Calculated properties

transition-state theory on HSE06-D3(BJ)//r2SCAN+rVV10 run on hydroxylated hexagonal La₂O₃(0001) slab with a surface OH concentration of 10.0 nm⁻², reaction [C4H9S]* + Ru(tmm)(CO)3 → [C4H9S]Ru(tmm)(CO)2* + CO (Ru(tmm)(CO)3 = tricarbonyl(trimethylenemethane)ruthenium) at a full inhibitor layer of butanethiol (bound by BuSH + OH* → C4H9S* + H2O; 5.8 per nm²), less one molecule per cell,, lateral cell area 1.20 nm², under 10 Pa of gas (remark: not checked against measurements; a higher saddle may lie on the way; a spectator ligand has slipped on or left its metal; an unconfirmed saddle; other bonds change too; the slab has a lower form; the surface has many forms, and lower ones may exist; with estimated vibrations) finished: Arrhenius E_a of the reaction from the adsorbed state at 250 °C = 3.34 eV, lg(k/s⁻¹) for the reaction starting from the adsorbed state, 250 °C = -19.9, log10 k_r (reverse reaction, k_r in s⁻¹) at 250 °C = 3.6, log10 of the reaction probability at 250 °C = -32.5
rev-vdW-DF2//r2SCAN+rVV10 run on pristine Ru(0001), reaction C7H15F3NSi* → CH2* + C6H13F3NSi* at a full inhibitor layer of (dimethylamino)dimethyl(3,3,3-trifluoropropyl)silane (bound by SiMe2(C2H4CF3)(NMe2) → SiC7H15NF3* + ½ H2; 1.9 per nm²), slab cell with a surface area of 1.57 nm² (remark: r2SCAN+rVV10 missed its lab check on layers' densities and losses) finished: kinetic barrier = 0.18 eV
transition-state theory on HSE06-D3(BJ)//r2SCAN+rVV10 run on amorphous Si₃N₄ with surface densities of 4.3 NH₂ and 4.3 NH per nm², (cyclopentadienyl)tris(dimethylamido)hafnium adsorbed, slab cell with a surface area of 1.16 nm² (remark: not checked against measurements; a lower, reacted state exists; one patch of a glass that a learned potential made; the slab has a lower form) finished: E_a(molecular desorption, 250 °C) in the Arrhenius rate law = 1.10 eV, log10 of the rate constant for non-dissociative desorption in s⁻¹ at 150 °C = 6.1, log10 of the rate constant for non-dissociative desorption in s⁻¹ at 250 °C = 8.6, log10 of the rate constant for non-dissociative desorption in s⁻¹ at 350 °C = 10.3, log10 of the rate constant for non-dissociative desorption in s⁻¹ at 450 °C = 11.5
rev-vdW-DF2//r2SCAN+rVV10 run on hydroxylated monoclinic ZrO2(-111), with 4.5 bridging OH per nm², carrying the product of O-H* + Ru(PhEt)(Et-chd) → O-Ru(PhEt)(Et-chd·H)*, reaction Ru(PhEt)(Et-chd·H)* + H2 → RuH(PhEt)(Et-chd·H)* + H* (with that H on an atom that held the fragment), 1.33 nm² cell (remark: not checked against measurements; the reference surface relaxed to a lower form; the surface rearranged as it relaxed) finished: annealed-surface reaction energy, separated reactants to adsorbed products = -0.12 eV
ωB97M-V//r2SCAN+rVV10 run on (101) face of α-cristobalite (SiO₂) bearing 4.9 NH₂ groups per square nanometer, reaction N-H* + MoOCl4 → N-MoCl4(OH)*, slab cell with a surface area of 1.63 nm² (remark: not checked against measurements; includes a surface proton's move; other bonds change too; the slab has a lower form; the surface is metastable, as it has a lower form) finished: final-state energy with products adsorbed, relative to reactants at infinite separation = 0.34 eV
transition-state theory on r2SCAN+rVV10 run on amorphous Si₂N₂O (1.7 NH₂/nm², 3.4 OH/nm², 3.4 NH/nm²), tetrakis(dimethylamido)hafnium adsorbed on a full inhibitor layer of (dimethylamino)trimethylsilane (bound by SiMe3(NMe2) + H* → SiC3H9* + C2H7N; 2.5 per nm²), less one molecule per cell,, slab cell with a surface area of 1.18 nm² (remark: not checked against measurements; one patch of a glass that a learned potential made; the slab has a lower form; with estimated vibrations) finished: E_a(molecular desorption, 250 °C) in the Arrhenius rate law = 0.72 eV, log10 of the prefactor of molecular desorption in s⁻¹ at 250 °C = 19.1, log10 of the rate constant for non-dissociative desorption in s⁻¹ at 150 °C = 10.5, log10 of the rate constant for non-dissociative desorption in s⁻¹ at 250 °C = 12.2
transition-state theory on optB88-vdW//r2SCAN+rVV10 run on W(110)-(2×1)-O (0.5 ML, threefold hollow sites), reaction Ru(tmm)(CO)3 → C7H5O3Ru* + H* (by C-H scission, on the surface's metal atoms; Ru(tmm)(CO)3 = tricarbonyl(trimethylenemethane)ruthenium), lateral cell area 1.13 nm², under 10 Pa of gas (remark: r2SCAN+rVV10 missed its lab check on sticking probabilities; a bond of the adsorbed molecule is much longer than in the gas; a lower, reacted state exists; a structure isn't fully relaxed; the saddle may be that of another motion) finished: Arrhenius E_a of the reaction from the adsorbed state at 250 °C = 0.85 eV, lg(k/s⁻¹) for the reaction starting from the adsorbed state, 250 °C = 6.5
transition-state theory on r2SCAN+rVV10 run on pristine Mo(110), MoF6 adsorbed on a full inhibitor layer of 3-hexyne (bound by hexyne → C6H9* + ½ H2; 3.3 per nm²), slab cell with a surface area of 1.54 nm² (remark: not checked against measurements; it binds more strongly between the inhibitors; the adsorbed precursor is ionized, so this holds only at about one per cell; with estimated vibrations) finished: E_a(molecular desorption, 400 °C) in the Arrhenius rate law = 1.36 eV, log10 of the prefactor of molecular desorption in s⁻¹ at 400 °C = 15.3, log10 of the rate constant for non-dissociative desorption in s⁻¹ at 250 °C = 2.2, log10 of the rate constant for non-dissociative desorption in s⁻¹ at 400 °C = 5.2, log10 of the rate constant for non-dissociative desorption in s⁻¹ at 550 °C = 7.0
transition-state theory on r2SCAN+rVV10 run on amorphous InGaZnO₄ surface with an OH density of 6.9 nm⁻², MoF6 adsorbed, lateral cell area 1.16 nm², under 10 Pa of gas (remark: not checked against measurements; a lower, reacted state exists; includes a rearrangement of the surface; one patch of a glass that a learned potential made; the slab has a lower form) finished: log10 of the equilibrium fractional coverage by the intact molecule at 250 °C, ignoring reactions = 0.0
transition-state theory on optB88-vdW//r2SCAN+rVV10 run on bare TiN(100), (cyclopentadienyl)tris(dimethylamido)zirconium adsorbed on a full inhibitor layer of butanethiol (bound by BuSH → C4H9S* + ½ H2; 5.6 per nm²), less one molecule per cell,, 1.78 nm² cell (remark: not checked against measurements; its electronic state is in doubt; the reference layer relaxed to a lower form; with estimated vibrations) finished: log10 of the rate constant for non-dissociative desorption in s⁻¹ at 150 °C = 10.3, log10 of the rate constant for non-dissociative desorption in s⁻¹ at 250 °C = 12.0, log10 of the rate constant for non-dissociative desorption in s⁻¹ at 350 °C = 13.1
transition-state theory on rev-vdW-DF2//r2SCAN+rVV10 run on amorphous Al₂O₃ surface with an OH density of 7.2 nm⁻², reaction O-H* + MoF6 → O-MoF5* + HF at a full inhibitor layer of ethanol (bound by EtOH + OH* → C2H5O* + H2O; 5.4 per nm²), less one molecule per cell,, lateral cell area 1.11 nm², under 10 Pa of gas (remark: not checked against measurements; one patch of a glass that a learned potential made; the slab has a lower form; with estimated vibrations) finished: log10 of the net rate per site in s⁻¹ at 250 °C, ignoring competing reactions = -7.5, log10 of the net rate per site in s⁻¹ at 400 °C, ignoring competing reactions = -6.0, log10 of the net rate per site in s⁻¹ at 550 °C, ignoring competing reactions = -5.0
transition-state theory on r2SCAN+rVV10 run on amorphous HfO2 with 6.7 OH per nm², reaction SiH3Cl → SiH3* + Cl*, 1.19 nm² cell, gas at 10 Pa (remark: this method missed its lab check on sticking probabilities; a lower path may exist; an adduct forms first, over the path's highest saddle; one patch of a glass that a learned potential made; other bonds change too; the product can fall back, so it assumes a further step that takes 1 s) finished: log10 of the net rate per site in s⁻¹ at 150 °C, ignoring competing reactions = 3.8, log10 of the net rate per site in s⁻¹ at 250 °C, ignoring competing reactions = 1.2, log10 of the net rate per site in s⁻¹ at 350 °C, ignoring competing reactions = -1.0, log10 of the net rate per site in s⁻¹ at 450 °C, ignoring competing reactions = -2.6
transition-state theory on r2SCAN+rVV10 run on pristine Cu(111), reaction [C4H10O3Si]H* + RuO4 → [C4H10O3Si]ORuO2(OH)* at a full inhibitor layer of butyltrihydroxysilane (bound by Si(nBu)(OH)3 → SiC4H11O3* + ½ H2; 5.4 per nm²), lateral cell area 1.48 nm², under 10 Pa of gas (remark: not checked against measurements; the reference layer relaxed to a lower form; with estimated vibrations) finished: log10 of the net rate per site in s⁻¹ at 150 °C, ignoring competing reactions = -8.5, log10 of the net rate per site in s⁻¹ at 250 °C, ignoring competing reactions = -6.9, log10 of the net rate per site in s⁻¹ at 350 °C, ignoring competing reactions = -5.7
transition-state theory on r2SCAN+rVV10 run on native oxide of molybdenum, modeled as amorphous MoO₃ with 4.1 OH per nm², reaction O-H* + Ru(tmm)(CO)3 → O-Ru(CO)3(tmm·H)* (Ru(tmm)(CO)3 = tricarbonyl(trimethylenemethane)ruthenium) at a full inhibitor layer of butanethiol (bound by BuSH + OH* → C4H9S* + H2O; 4.1 per nm²), less one molecule per cell,, lateral cell area 1.46 nm², under 10 Pa of gas (remark: not checked against measurements; from a constrained structure, not a true saddle; one patch of a glass that a learned potential made; the product can fall back, so it assumes a further step that takes 1 s; with estimated vibrations) finished: log10 of the net rate per site in s⁻¹ at 150 °C, ignoring competing reactions = -11.5, log10 of the net rate per site in s⁻¹ at 250 °C, ignoring competing reactions = -9.6, log10 of the net rate per site in s⁻¹ at 350 °C, ignoring competing reactions = -9.8
RPBE//r2SCAN+rVV10 run on pristine Co(0001), reaction RuCp2 → C10H9Ru* + H* (by C-H scission; RuCp2 = bis(cyclopentadienyl)ruthenium), slab cell with a surface area of 0.84 nm² (remark: r2SCAN+rVV10 missed its lab check on barriers; a higher saddle may lie on the way) finished: transition-state energy referenced to the reactants at infinite separation = 1.82 eV
HSE06-D3(BJ)//r2SCAN+rVV10 run on amorphous TiO2 with 4.1 OH per nm², carrying the product of Mo(C6H6)2 → Mo(C6H6)* + C6H6, reaction Mo(C6H6)* + H2 → MoH(C6H6·H)*, 1.46 nm² cell (remark: not checked against measurements; its electronic state is in doubt; one patch of a glass that a learned potential made; the precursor's own reaction is doubtful; the product is barely a minimum; the reference surface relaxed to a lower form) finished: final-state energy with products adsorbed, relative to reactants at infinite separation = 0.24 eV
optB88-vdW//r2SCAN+rVV10 run on OH-terminated a-WO₃ (4.1 OH/nm²) as a model for tungsten native oxide, tetrakis(dimethylamido)hafnium adsorbed on a full inhibitor layer of butylphosphonic acid (bound by BuPO3H2 + OH* → PC4H10O3* + H2O; 1.4 per nm²), slab cell with a surface area of 1.46 nm² (remark: not checked against measurements; one patch of a glass that a learned potential made) finished: molecular adsorption energy (negative if bound) = -1.73 eV
r2SCAN+rVV10 run on bare WC(0001), ending in W, reaction Ru(dmbd)(CO)3 → Ru(dmbd)(CO)2* + CO* (Ru(dmbd)(CO)3 = tricarbonyl(2,3-dimethylbutadiene)ruthenium), 0.88 nm² cell (remark: other bonds change too) finished: transition-state Bader charge of the reacting W atom = 1.32 e, transition-state Bader charge of the reacting Ru atom = 0.42 e, transition-state Bader charge of the reacting C atom = 0.21 e
transition-state theory on optB88-vdW//r2SCAN+rVV10 run on bare C54-TiSi2(001), reaction C2H5O* → C2H4 + OH* at a full inhibitor layer of ethanol (bound by EtOH → C2H5O* + H*; 5.1 per nm²), 1.57 nm² cell (remark: r2SCAN+rVV10 missed its lab check on layers' densities and losses; the slab has a lower form) finished: −k_B d ln k_des/d(1/T) of the gaseous product at 250 °C = 0.35 eV, common logarithm of k_des in s⁻¹ for the volatile product at 250 °C = 11.7
HSE06-D3(BJ)//r2SCAN+rVV10 run on Si(100)-(2×1), with one H on each dimer atom, carrying the product of Si-H* + MoO2Cl2 → Si-MoO2Cl* + HCl (with one of its O inserted into a bond of the surface), reaction MoOCl(μ-O)* + H2 → MoHO(μ-O)* + HCl, slab cell with a surface area of 1.18 nm² (remark: not checked against measurements; the precursor's own reaction is doubtful) finished: desorption energy of the gaseous by-product = 0.55 eV
transition-state theory on r2SCAN+rVV10 run on θ-TaN(0001) with a complete NH layer occupying the sites of the next N layer, MoF6 adsorbed, lateral cell area 0.89 nm², under 10 Pa of gas (remark: not checked against measurements; includes a rearrangement of the surface) finished: log10 of the equilibrium fractional coverage by the intact molecule at 250 °C, ignoring reactions = 0.0
transition-state theory on ωB97M-V//r2SCAN+rVV10 (no better than guessing on published processes) run on Si(100)(2×1) with each dimer carrying one OH and one H, the OH all on one side of the dimer row, vs. amorphous SiO₂ with 4.1 OH/nm², initial uptake of methoxo(methyl)bis(methylcyclopentadienyl)hafnium with no inhibitor, p_precursor = 10 Pa (remark: r2SCAN+rVV10 missed its lab check on sticking probabilities; first steps on ideal surfaces, not a film's selectivity; one patch of a glass that a learned potential made; the reference surface relaxed to a lower form; the slab has a lower form; this approach missed its lab check on selectivity) finished: log10 of the adsorption rate ratio hydroxylated Si/SiO₂ at 150 °C = -1.4, log10 of the adsorption rate ratio hydroxylated Si/SiO₂ at 250 °C = -1.7, log10 of the adsorption rate ratio hydroxylated Si/SiO₂ at 350 °C = -1.4